abstraction reaction Ga(CH3)3 + Cl → Ga(CH2)(CH3)2 + HCl in the gas phase by ωB97X-D3(BJ) -> activation entropy at 298 K and 1 bar relative to the separated reactants on the doublet surface -122.5 J/(mol K), ZPE(TS) − ΣZPE(isolated reactants) for the doublet path -13.9 kJ/mol
homogeneous gas reaction in which SnCl4 and Al(C2H5)3 swap ligands to yield Sn(C2H5)Cl3 and Al(C2H5)2Cl by ωB97X-D3(BJ) -> ΔS‡(298 K, 1 bar) relative to separated reactants on the singlet surface -186.2 J/(mol K), ΔZPVE from the separated reactants to the singlet TS 7.1 kJ/mol
gas-phase abstraction Ru(CH2CHCHCH2)(PhEt) + H → Ru(cyclo[C(CHCH3)CHCHCHCHCH])(CH2CHCHCH2) + H2, PhEt: ethylbenzene by ωB97X-D3(BJ) -> activation entropy at 298 K and 1 bar relative to the separated reactants on the doublet surface -96.0 J/(mol K), ZPE(TS) − ΣZPE(isolated reactants) for the doublet path -7.2 kJ/mol
gas-phase abstraction Rh(acac)3 + OH → Rh(CH3C(O)CHC(CH2)O)(acac)2 + H2O, acac: acetylacetonate by ωB97X-D3(BJ) -> activation entropy at 298 K and 1 bar relative to the separated reactants on the doublet surface -141.1 J/(mol K), ZPE(TS) − ΣZPE(isolated reactants) for the doublet path -3.7 kJ/mol
gas-phase reaction HfCpCl3 + Si(OOH)(OSiH3)3 → Hf(OOSi(OSiH3)3)CpCl2 + HCl, second reactant: a molecular model of a hydroperoxide; surface modeled: silica by ωB97X-D3(BJ) (remark: another of the model's groups binds in the highest saddle, which may lie too low) -> ΔS‡(298 K, 1 bar) relative to separated reactants on the singlet surface -234.5 J/(mol K), ΔZPVE from the separated reactants to the singlet TS -7.4 kJ/mol
gas-phase reaction MoO2Br2 + SiH(OSiH3)3 → Mo(OSi(OSiH3)3)(OH)Br2, second reactant: a molecular model of a hydride; surface modeled: silica by ωB97X-D3(BJ) -> ΔS‡(298 K, 1 bar) relative to separated reactants on the singlet surface -188.7 J/(mol K), ΔZPVE from the separated reactants to the singlet TS -5.1 kJ/mol
homogeneous gas reaction in which MoO2I2 and Si2H6 swap ligands to yield MoH(O)2I and SiH3SiH2I by ωB97X-D3(BJ) -> ΔS‡(298 K, 1 bar) relative to separated reactants on the singlet surface -163.8 J/(mol K), ΔZPVE from the separated reactants to the singlet TS 3.6 kJ/mol
the gas-phase oxidative addition WCp2 + NH3 → WH(NH2)Cp2 by ωB97X-D3(BJ) -> transition-state entropy relative to the separated reactants at 298 K and 1 bar for the triplet pathway -144.8 J/(mol K), vibrational zero-point energy of the triplet transition state relative to that of the isolated reactants -3.6 kJ/mol
the gas-phase protolysis RhCp(CO)2 + CH3OH → Rh(CH3O)(CO)2 + CpH by ωB97X-D3(BJ) -> ΔS‡(298 K, 1 bar) relative to separated reactants on the singlet surface -168.4 J/(mol K), ΔZPVE from the separated reactants to the singlet TS -7.9 kJ/mol
gas-phase proton-transfer reaction RuCl4 + CH3OH → Ru(CH3O)Cl3 + HCl by ωB97X-D3(BJ) (remark: a ground state's spin is unsure) -> ΔS‡(298 K, 1 bar) relative to separated reactants on the singlet surface -153.8 J/(mol K), ΔZPVE from the separated reactants to the singlet TS -7.6 kJ/mol
gas-phase proton-transfer reaction Co(CH2CHCH2)(CO)3 + CH3OH → Co(CH3O)(CO)3 + CH3CHCH2 by ωB97X-D3(BJ) -> ΔS‡(298 K, 1 bar) relative to separated reactants on the singlet surface -165.5 J/(mol K), ΔZPVE from the separated reactants to the singlet TS -9.8 kJ/mol
the gas-phase ligand exchange In(CH3)3 + BCl3 → In(CH3)2Cl + BCl2CH3 by ωB97X-D3(BJ) -> ΔS‡(298 K, 1 bar) relative to separated reactants on the singlet surface -182.3 J/(mol K), ΔZPVE from the separated reactants to the singlet TS 5.5 kJ/mol
gas-phase HCl activation by Co(CO)2(NO) through oxidative addition to yield CoHCl(CO)2(NO) by ωB97X-D3(BJ) (remark: spin-contaminated) -> ΔS‡(298 K, 1 bar) relative to separated reactants on the singlet surface -140.5 J/(mol K), ΔZPVE from the separated reactants to the singlet TS 1.7 kJ/mol
homogeneous gas reaction in which Zn(CH3)2 and SiH2Cl2 swap ligands to yield Zn(CH3)Cl and SiH2ClCH3 by ωB97X-D3(BJ) -> ΔS‡(298 K, 1 bar) relative to separated reactants on the singlet surface -161.7 J/(mol K), ΔZPVE from the separated reactants to the singlet TS 4.8 kJ/mol
TiI4 + (CH3)3CNH2 → Ti((CH3)3CNH)I3 + HI (protonolysis, gas phase) by ωB97X-D3(BJ) -> ΔS‡(298 K, 1 bar) relative to separated reactants on the singlet surface -164.2 J/(mol K), ΔZPVE from the separated reactants to the singlet TS -13.8 kJ/mol
gas-phase oxidative addition MoCp2 + NH3 → MoH(NH2)Cp2 by ωB97X-D3(BJ) -> ΔS‡(298 K, 1 bar) relative to separated reactants on the singlet surface -175.4 J/(mol K), ΔZPVE from the separated reactants to the singlet TS 3.4 kJ/mol
the gas-phase ligand exchange WF6 + SiCl4 → WClF5 + SiCl3F by ωB97X-D3(BJ) -> ΔS‡(298 K, 1 bar) relative to separated reactants on the singlet surface -162.3 J/(mol K), ΔZPVE from the separated reactants to the singlet TS 4.0 kJ/mol
gas-phase proton-transfer reaction Ga(C2H5)3 + HCOOH → Ga(C2H5)2(HCOO) + C2H6 by ωB97X-D3(BJ) -> ΔS‡(298 K, 1 bar) relative to separated reactants on the singlet surface -187.6 J/(mol K), ΔZPVE from the separated reactants to the singlet TS -1.7 kJ/mol
abstraction reaction GeCl4 + H → GeCl3 + HCl in the gas phase by ωB97X-D3(BJ) -> activation entropy at 298 K and 1 bar relative to the separated reactants on the doublet surface -76.7 J/(mol K), ZPE(TS) − ΣZPE(isolated reactants) for the doublet path 2.1 kJ/mol
homogeneous gas reaction in which SiBr4 and Si2H6 swap ligands to yield SiHBr3 and SiH3SiH2Br by ωB97X-D3(BJ) -> ΔS‡(298 K, 1 bar) relative to separated reactants on the singlet surface -152.6 J/(mol K), ΔZPVE from the separated reactants to the singlet TS 5.9 kJ/mol
gas-phase proton-transfer reaction ScCl3 + N2H4 → Sc(NH2NH)Cl2 + HCl by ωB97X-D3(BJ) -> ΔS‡(298 K, 1 bar) relative to separated reactants on the singlet surface -154.7 J/(mol K), ΔZPVE from the separated reactants to the singlet TS -7.8 kJ/mol
insertion reaction Ta(CH3)3Cl2 + SiH2 → Ta(SiH2CH3)(CH3)2Cl2 in the gas phase by ωB97X-D3(BJ) -> ΔS‡(298 K, 1 bar) relative to separated reactants on the singlet surface -150.7 J/(mol K), ΔZPVE from the separated reactants to the singlet TS 9.4 kJ/mol
oxidative addition of NH3 to Ir(acac)(CO)2 to form IrH(acac)(NH2)(CO)2 in the gas phase, acac: acetylacetonate by ωB97X-D3(BJ) -> ΔS‡(298 K, 1 bar) relative to separated reactants on the singlet surface -117.4 J/(mol K), ΔZPVE from the separated reactants to the singlet TS -7.5 kJ/mol
gas-phase protolysis Rh(acac)(cod) + HCl → Rh(cod)Cl + Hacac, Hacac: acetylacetone (enol), acac: acetylacetonate, cod: 1,5-cyclooctadiene by ωB97X-D3(BJ) -> ΔS‡(298 K, 1 bar) relative to separated reactants on the singlet surface -145.2 J/(mol K), ΔZPVE from the separated reactants to the singlet TS -0.3 kJ/mol
homogeneous gas reaction in which TaCl5 and Si2H6 swap ligands to yield TaHCl4 and SiH3SiH2Cl by ωB97X-D3(BJ) -> ΔS‡(298 K, 1 bar) relative to separated reactants on the singlet surface -158.6 J/(mol K), ΔZPVE from the separated reactants to the singlet TS 5.6 kJ/mol
gas-phase reaction Si(CH3)3(NHSi(CH3)3) + Si(OH)(OSiH3)3 → Si(CH3)3(OSi(OSiH3)3) + Si(CH3)3(NH2), second reactant: a molecular model of a lone silanol; surface modeled: silica by ωB97X-D3(BJ) -> ΔS‡(298 K, 1 bar) relative to separated reactants on the singlet surface -245.0 J/(mol K), ΔZPVE from the separated reactants to the singlet TS 13.6 kJ/mol
gas-phase proton-transfer reaction SiHCl3 + (CH3)3CNH2 → SiCl3NHC(CH3)3 + H2 by ωB97X-D3(BJ) -> ΔS‡(298 K, 1 bar) relative to separated reactants on the singlet surface -177.9 J/(mol K), ΔZPVE from the separated reactants to the singlet TS -7.8 kJ/mol
gas-phase abstraction pathway from AlF3 + SiH3 to AlF2 + SiH3F by ωB97X-D3(BJ) -> activation entropy at 298 K and 1 bar relative to the separated reactants on the doublet surface -130.7 J/(mol K), ZPE(TS) − ΣZPE(isolated reactants) for the doublet path 7.8 kJ/mol
gas-phase NH3 activation by IrH(CO)3 through oxidative addition to yield IrH2(NH2)(CO)3 by ωB97X-D3(BJ) -> ΔS‡(298 K, 1 bar) relative to separated reactants on the singlet surface -144.5 J/(mol K), ΔZPVE from the separated reactants to the singlet TS -2.4 kJ/mol
gas-phase reaction MoCl5 + SiH(OSiH3)3 → MoHCl4 + SiCl(OSiH3)3, second reactant: a molecular model of a hydride; surface modeled: silica by ωB97X-D3(BJ) -> activation entropy at 298 K and 1 bar relative to the separated reactants on the doublet surface -206.8 J/(mol K), ZPE(TS) − ΣZPE(isolated reactants) for the doublet path 4.3 kJ/mol
gas-phase abstraction Rh(EtCp)(chd) + H → Rh(cyclo[C(CHCH3)CHCHCHCH])(chd) + H2, chd: 1,3-cyclohexadiene by ωB97X-D3(BJ) -> activation entropy at 298 K and 1 bar relative to the separated reactants on the doublet surface -87.0 J/(mol K), ZPE(TS) − ΣZPE(isolated reactants) for the doublet path -7.6 kJ/mol
the gas-phase protolysis MoOCl4 + HI → MoOCl3I + HCl by ωB97X-D3(BJ) -> ΔS‡(298 K, 1 bar) relative to separated reactants on the singlet surface -143.3 J/(mol K), ΔZPVE from the separated reactants to the singlet TS 0.2 kJ/mol